Simulation summary

La5Y3O8H8 (space group P-4m2)
functional: MACE-MPA-0 (machine-learned potential)
ΔHf: -2.4 eV per atom

hcp Cu (space group P63/mmc), neutral Cu interstitial, 36-atom cell, from the pure elements
functional: MACE-MPA-0 (machine-learned potential)
formation energy E_f: 3.4 eV

Au5Sb (space group R32), neutral vacant gold site (next to 10 Au and 2 Sb), 24-site supercell
functional: GGA-PBEsol
electronic density of states near the Fermi level (within about 0.4 eV): 0.323 states/eV per atom

FeB-type TiSi (space group Pnma), (100) surface, 9.7 Å film
functional: GGA-PBEsol
nearest-neighbor distance averaged over all atoms: 2.442 Å
film thickness measured between the outermost atomic centers: 8.069 Å
closest atom–atom distance: 2.367 Å